Simulation summary

Task: estimate the r²SCAN+U result for VNa₂RbO₄ [P2₁/m, no. 11].
Answer: V/N 15.8 Å^3/atom

Task: estimate the r²SCAN+rVV10 result for In₃HgAu₄ [Pmm2, no. 25].
Answer: compression modulus 88 GPa